{"compound": "Au", "space_group": "Fm-3m", "system": "self-supporting film (orientation (111), thickness 1.19 nm), 5-atomic-layer film with current flowing along [1-21] at 300 K", "method": "PBEsol + non-self-consistent spin-orbit coupling on rescaled r2SCAN geometries", "remark": "not checked against measurements", "ballistic conductance divided by width (Gb/W) [G₀/nm]": 13.3, "ballistic conductance per unit cross-sectional area [×10¹⁵ S/m²]": 0.873, "bulk-normalized ballistic conductance per area": 0.989, "relative conductivity σ/σ_bulk (constant-τ approximation, same τ for both)": 0.968}
{"compound": "amorphous SiO2 with 4.1 OH per nm²", "system": "etch step (*O)2SiF2 + HCl(g) → (*O)SiClF2 + *OH (HCl breaking the Si-O back bond; once the site has reacted with 1 HF), at a site where one Si atom starts bonded to F at 1.57, F at 1.57, O at 1.61, O at 1.61 Å, 1.45 nm² cell", "method": "transition-state theory on ωB97M-V//r2SCAN+rVV10 with a CCSD(T) cluster correction", "remark": "r2SCAN+rVV10 missed its lab check on barriers; one patch of a glass that a learned potential made; one site of one small amorphous model; the surface is metastable, as it has a lower form", "log10 of the reaction rate per free site (s⁻¹) from the gas at 1 Torr and 25 °C": -19.4, "log10 of the reaction rate per free site (s⁻¹) from the gas at 1 Torr and 250 °C": -10.3, "log10 of the reaction rate per free site (s⁻¹) from the gas at 1 Torr and 600 °C": -5.5, "log10 k_ads→TS (s⁻¹) at 25 °C, adsorbed state as reactant": -15.5, "log10 k_ads→TS (s⁻¹) at 250 °C, adsorbed state as reactant": -3.8, "log10 k_ads→TS (s⁻¹) at 600 °C, adsorbed state as reactant": 2.4}
{"compound": "ZrCl4(ads) on TiN(111) with NH termination, one NH on every next nitrogen lattice site", "system": "adsorbed as the whole molecule, 1.08 per square nanometre", "method": "rev-vdW-DF2", "remark": "not checked against measurements; an idealized termination", "adsorption energy, negative when adsorption is favourable [eV]": -1.42}
{"compound": "the reaction CH3CH2CH* → CH3CH2C* + H* on Si-terminated TaSi2(10-12)", "method": "r2SCAN+rVV10//rev-vdW-DF2", "remark": "the same calculation in rev-vdW-DF2 missed its lab check", "activation barrier relative to the adsorbed reactant [eV]": 0.48}